Computed values

At the binary-encounter-Bethe (BEB) theory on G0W0 levels//ωB97X-D3(BJ) level, gaseous Nb(NH2)3 (name: triamidoniobium) (remark: not checked against measurements) shows a maximum total EI cross section of 15.6 Å² and a peak position of the electron-impact ionization cross section of 70 eV.
At the detailed balance with unit sticking on optB88-vdW//rev-vdW-DF2 level, CH3CH2CH2CH3 on the mixed cobalt/silicon-terminated CoSi2 (110) surface (remark: the same calculation in rev-vdW-DF2 missed its lab check on binding energies) shows a log10(k_des/s⁻¹) at 200 °C of 10.3, a log10(k_des/s⁻¹) at 300 °C of 11.2 and a log10(k_des/s⁻¹) at 400 °C of 11.8.
At the rev-vdW-DF2//r2SCAN+rVV10 level, the reaction Mg* + 2 HCl(g) + 2 THF(g) → Mg vacancy holding 2 H + MgCl2(THF)2(g) at a top Mg atom (originally bonded to 5 O) on clean MgO(100) (1.41 nm^2 surface supercell) (remark: not checked against measurements) shows an overall reaction energy, normalised to the number of atoms removed of -1.21 eV.
According to LAK with a full core hole on r2SCAN geometries, an O atom (neighbours Ga at 1.83 Å (which has 4 O), Ga at 1.84 Å (4 O), Ga at 1.91 Å (4 O)) in non-crystalline Ga-Zn oxide of metal composition Ga:Zn = 5:1 (pristine structure from quench run 5, 1 eV line broadening, absolute energy scale set by the measured peak of ZnO) (remark: not checked against measurements; a learned potential made the glass) has an O K-edge absorption cross section at the 1st of 2 peaks of 0.91 Mb and an O K-edge XAS intensity at the top of peak 2 of 2 (as a cross section) of 1.20 Mb.
At the HSE06 level, a regular C-C bond with added 2 H near the interface of SiO2 on the polar faces of 4H-SiC (model 4) (d = 1.1 Å into 4H-SiC, interface 1: SiO2/Si-face 4H-SiC(0001)) (remark: one site in one model; one charge is only metastable; this method missed its lab check) shows an E(+1/0) − EV in terms of the 4H-SiC valence band edge of -0.09 eV and an E(0/-1) − EV in terms of the 4H-SiC valence band edge of 4.60 eV.
According to HSE06 ΔSCF on r2SCAN+rVV10 geometries, a surface Hf atom (bonded to 7 O, and to Cl of the adsorbate; 3.6 Å below the adsorbate-free surface's top heavy atom) beside intact adsorbed WCl6 on OH-terminated amorphous HfO2 (6.7 OH nm⁻²) (θ = 0.84 nm⁻²) (remark: its lab check passed, but had no case like this; one small patch, and a learned potential made the glass; its calibration, in a metal, may not carry over; at best metastable, as a reacted form is lower; a bond of the surface opens; less sure for a transition metal in a compound) has an EB(Hf 4f7/2) (adsorbate-free surface E_vac = 0, calibrated to one experimental line) of 20.96 eV.
According to r2SCAN, GeTe (space group R3m) (polar rhombohedral, pulled along [2-1-13], all other stress components relaxed to zero) has a dilatation at 10% applied strain in tension of 7.0 %, a dilatation at 11.2% applied strain in tension of 7.9 %, a dilatation at 12.5% applied strain in tension of 8.8 % and a dilatation at 15% applied strain in tension of 10.5 %.
According to r2SCAN+rVV10, lone lead atom on a free-standing one-layer 1T-HfSe2 membrane with two Se vacancies, one in each face and as near each other as possible (remark: not checked against measurements; may not be converged; the empty opening is metastable; leaving the opening costs more) has an Eb for penetration through the sheet, from the landing site of 0.39 eV.
At the rev-vdW-DF2 on r2SCAN+rVV10 geometries level, one Ne atom in LaAlO3 in the amorphous state (remark: not checked against measurements; a learned potential made the glass; in some cells the top is approximate, as no saddle converged, or a structure isn't fully relaxed, or a lower site may be missing) shows an activation energy for diffusion, from the most stable site to the top of the easiest path through the glass (median of 5 cells) of 1.57 eV.
At the binary-encounter-Bethe (BEB) theory on G0W0 levels//ωB97X-D3(BJ) level, gaseous MoBr2(CO)2 (name: dibromodicarbonylmolybdenum) (remark: not checked against measurements) shows a 70 eV total electron ionisation (EI) cross-section of 19.7 Å², a 100 eV total electron ionisation (EI) cross-section of 19.0 Å², a 200 eV total electron ionisation (EI) cross-section of 15.0 Å², a 500 eV total electron ionisation (EI) cross-section of 8.83 Å² and a 1000 eV total electron ionisation (EI) cross-section of 5.36 Å².
According to TASK on r2SCAN geometries, P-4m2 GaAlAs2 doped with 1.4×10²¹ cm⁻³ Zn (12.5% of the Ga sites) (ordered alloy, neutral dopants in a periodic supercell, undoped r2SCAN lattice parameters, without SOC) (remark: not checked against measurements) has a conduction band energy at the Γ point with respect to the CBM in the pristine host of 0.159 eV, a Δ(EΓ − Ec) of the Γ conduction valley on doping of 0.001 eV, an energy of the conduction-band valley on the Γ→M line at 0.94 of its length relative to the CB minimum, undoped host of 0.352 eV and a Δ energy of the conduction valley 0.94 of the way from Γ to M above the CBM, doped vs. undoped of -0.051 eV.
According to r2SCAN+rVV10, the etch reaction SrF2(s) + CH3COOH(g) → SrF(CH3COO)(g) + HF(g) of SrF2 (bulk) (space group Fm-3m) has an overall reaction energy, normalised to the number of atoms removed of 4.25 eV.
At the r2SCAN level, the complex formed by a Be-for-Al substitution and a vacancy on the N sublattice in wurtzite AlN (charge state 0) (remark: such values missed their lab check) shows a mean initial-state N 1s binding energy shift of 3 atoms at 2.2 Å from the defect centre, relative to the pristine crystal of -0.16 eV, an initial-state N 1s core-level binding energy shift relative to the pristine crystal for an atom 2.9 Å from the defect center of 0.06 eV, a mean initial-state N 1s binding energy shift of 2 atoms at 3.3 Å from the defect centre, relative to the pristine crystal of 0.13 eV and a mean initial-state N 1s binding energy shift of 2 atoms at 3.8 Å from the defect centre, relative to the pristine crystal of 0.15 eV.
According to r2SCAN, the complex formed by a Cl-for-S substitution and a N-for-S substitution in 2H-MoS2 (space group P63/mmc) (2H polytype, at the measured lattice, charge 0, C3v symmetry, local vibrational mode: the highest of 3, 2-fold degenerate) has a ν_harm of 590 1/cm, an ω_harm (reduced displacement set for functional comparison) of 592 1/cm and a localised-mode wavenumber in the harmonic approximation for ¹⁵N rather than ¹⁴N on the defect's N site of 571 1/cm.
According to DD-PBE0 on HSE06 geometries, P on C's site next to Sc on Si's site in 4H-SiC (space group P63mc) (4H polytype, charge +1, spin 1/2, on the quasi-cubic site of C and the quasi-cubic site of Si, about Cs symmetry, nucleus: C with 3 Si at 1.86 to 1.91 Å and 1 Sc at 2.14 Å, with the most spin) has a carbon-13 contact hyperfine coupling of 55.8 MHz, a b(¹³C) (where A∥ = a + 2b) of 50.1 MHz and a spin density integrated over the atom's Voronoi cell of 0.524 electrons.
At the r2SCAN level, C bound to the P vacancy in MoP (space group P-6m2) (C adjacent to 6 Mo) shows a net Bader charge of carbon of -1.22 e and a volume of the C atom's Bader basin of 11.5 Å^3.
At the r2SCAN on r2SCAN+rVV10 geometries level, 2H-WS2 (P63/mmc) with Cl on 2.08% of the S sites (7.7×10²⁰ cm⁻³) (bulk layered crystal, periodic array of neutral dopants, at the undoped r2SCAN+rVV10 lattice, site symmetry 3m) (remark: the same calculation in HSE06 missed its lab check; another form is close in energy, and other methods may prefer it) shows a Δm*_opt/m*_opt due to SOC (rigid-band undoped host, same electron count) of 5 %.
According to optB88-vdW//rev-vdW-DF2, CH3NC(CH3)NCH2 adsorbed on Ru(10-15) precovered with 3.0 O per nm² (1.35 nm² cell) (remark: the same calculation in rev-vdW-DF2 missed its lab check on clean surfaces) has an adsorption energy ΔE_ads (exothermic negative) of -3.26 eV and an adsorption energy penalty vs. the clean surface (positive = weaker binding) of 0.45 eV.
According to PBE0-D3(BJ)/SMD//B3LYP-D4 with no outer waters, the aqueous conversion of [Sc(C4H3O6)(H2O)4] (distorted capped trigonal prismatic, singlet, ligand bound by 1 alcohol O and 2 carboxyl O, protonated at alcohol O) to [Sc(C4H4O6)(OH)(H2O)2] (octahedral, singlet, ligand bound by 1 alcohol OH and 2 carboxyl O, protonated at alcohol O and coordinated alcohol O) (balanced by liquid water; ligand, in any protonation state: L-tartrate) (remark: not checked against measurements) has a standard-state Gibbs free energy change (25 °C) of -4.0 kJ mol⁻¹.
At the r2SCAN level, an O atom (bonded to 3 In and 1 Zn; 3.70 Å from the defect) at an O vacancy holding one H (charge +1; as H on metal; the missing O was bonded to 3 In and 1 Ga; nearest metals In at 2.3 Å, In at 2.4 Å, Ga at 2.4 Å, In at 2.5 Å and Ga at 2.8 Å) in amorphous multicomponent oxide with In, Ga and Zn cations in a mole ratio of 2:3:1 (remark: not checked against measurements; a learned potential made the glass; without the cell's charged background, about 0.2 eV higher per unit of positive charge; with the core hole its sign may differ) shows an initial-state O 1s binding energy relative to the average for oxygen in the defect-free film of 0.31 eV and an initial-state O 1s core-level shift (CLS) from the same atom's binding energy in the pristine structure of -0.02 eV.
According to r2SCAN+rVV10, a parallel-plate capacitor of wurtzite-type AlN(0001) with both V(111) plates grounded (8 cation planes thick, bcc V strained to fit the film, abrupt single-domain model, at the interface that the polarization points toward) (remark: not checked against measurements; an electrode reconstructed) has a distance along the interface normal from the film's last cations to the 1st electrode layer of 1.92 Å, a buckling of the interfacial electrode plane of 0.41 Å, a σ_Bader (electrode half next to the interface) of -1.20 e/nm², an average Bader charge per N atom in the film's outermost N layer of -2.40 e and a Δz_max of the film's N beyond its outermost cations of -0.50 Å.
At the r2SCAN+rVV10 level, the band of the O-H stretch of weakly hydrogen-bonded OH bonded to Si (4 modes per cell) at the reacting site after the step O-H* + MoOCl4 → O-MoOCl3* + HCl on α-cristobalite SiO2(101) surface with 4.9 single silanol groups per nm² (supercell cross-section 1.6 nm²) (remark: such values missed their lab check in r2SCAN+rVV10; the product may have lower forms) shows an intensity-weighted band center in the harmonic approximation of 3749 1/cm and a harmonic frequency of the deuterated isotopologue (D replacing H) of 2731 1/cm.
At the r2SCAN level, a N-for-O substitution in cubic Sc2O3 (spin-polarized, total moment 0 μB at charge state +1 and 1 μB at charge state 0) (remark: a lower electronic state was found; such values missed their lab check) shows a reorganization energy in charge state +1, from the optimized geometry of charge state 0 of 1.60 eV and a reorganization energy in charge state 0, from the optimized geometry of charge state +1 of 3.56 eV.
At the r2SCAN-D4/SMD//B3LYP-D4 level, H2O2/F⁻ oxidation of the Ge-H bond in the SiGe cluster model GeH(SiH3)2-H, in water (microsolvated by 3 additional waters, 1 M etchant with its components preassociated, oxidation in a single step) (remark: this method missed its lab check; B3LYP-D4 and ωB97M-V disagree, so the saddle may be misplaced; ωB97M-V's barriers for Ge and SiGe are far above those from measured etch rates) shows an effective activation Gibbs energy at 25 °C (maximum rise above the lowest preceding minimum, reactants included) of 92.4 kJ mol⁻¹ and a base-10 logarithm of the per-bond Eyring rate in s⁻¹ at 25 °C and a pre-associated etchant concentration of 1 mol L⁻¹ of -3.4.
At the B3LYP-D4/C-PCM with no outer waters level, [Sr(C2H3O2)(OH)(H2O)6] in water (distorted capped square antiprismatic, singlet, ligand bound by 2 carboxyl O; ligand, in any protonation state: acetate) shows a highest harmonic vibrational frequency of 3843 1/cm.
At the RPBE//rev-vdW-DF2 level, Ti(N(CH3)2)4 adsorbed on Si/Ti-terminated Ti5Si3(0001) (remark: the same calculation in rev-vdW-DF2 missed its lab check) shows an adsorption energy ΔE_ads (exothermic negative) of -0.52 eV and a ΔE_form (ref. Ti(s), CH4(g), NH3(g), H2(g)) of 7.21 eV.
According to HSE06, O interstitial near the amorphous HfO2/amorphous InGaZnO4 interface (0.8 Å into the amorphous InGaZnO4 from interface 2, bonded to 1 Hf + 1 In + 1 O at charge +1, bonded to 1 Ga + 2 Hf at charge -2, Fermi level at the VBM of amorphous InGaZnO4, against O2 molecules) (remark: one site in one model; includes a wider rearrangement of the stack; the defect moves or rebonds away from this site; its depth differs with its charge; not checked against measurements) has a ΔEf, charge state -1 of 3.86 eV.
According to r2SCAN with HSE06 band edges, interstitial W in rhombohedral BaTiO3 (at the chemical-potential limit giving the lowest formation energy, Δμ(W) = 0 eV (elemental reference)) (remark: a lower state may be missing; an unsure finite-size correction; the guest may have taken a host atom's site; not checked against measurements) has an E_f(q = +6, EF = E_VBM) of -10.46 eV, an E_f(q = +5, EF = E_VBM) of -8.33 eV and a formation energy (EF = Eg/2) of 1.42 eV.
At the binary-encounter-Bethe (BEB) theory on G0W0 levels//ωB97X-D3(BJ) level, gaseous IrF5 (name: iridium pentafluoride) (remark: not checked against measurements) shows a 15 eV total electron ionisation (EI) cross-section of 0.192 Å², a 20 eV total electron ionisation (EI) cross-section of 1.60 Å², a 30 eV total electron ionisation (EI) cross-section of 4.93 Å², a 50 eV total electron ionisation (EI) cross-section of 8.48 Å², a 70 eV total electron ionisation (EI) cross-section of 9.99 Å² and a 100 eV total electron ionisation (EI) cross-section of 10.7 Å².
At the PBEsol level, diffusion of the pair of substitutional P and a vacancy on Al sites in bulk L12 Al3Sc (remark: not checked against measurements) shows a migration energy (Em) of 1.14 eV.
According to r2SCAN+rVV10//rev-vdW-DF2, Cu(cyclo[CCHCHCHCH])(P(CH3)3) adsorbed on Al/Cu-terminated θ-CuAl2(101) (remark: the same calculation in rev-vdW-DF2 missed its lab check) has a ΔE_form (ref. Cu(s), CH4(g), PH3(g), H2(g)) of 6.79 eV.
According to harmonic transition-state theory on RPBE//rev-vdW-DF2, the reaction SiH3N(CH3)2* → N(CH3)2* + SiH3* on Ni-terminated δ-Ni2Si(100) (axes b < a < c) precovered with 5.7 CO per nm² (cell cross-section 1.05 nm^2) (remark: the layer rearranges into a higher form than its reference, and a lower one may exist; an adsorbed state may be short-lived; it may split as it lands; only an estimate, as no saddle converged; may be too fast, as any rise to the separated fragments isn't counted) has a base-10 logarithm of the forward reaction rate constant in s⁻¹ at 200 °C of -4.8, a base-10 logarithm of the forward reaction rate constant in s⁻¹ at 300 °C of -1.8 and a base-10 logarithm of the forward reaction rate constant in s⁻¹ at 400 °C of 0.2.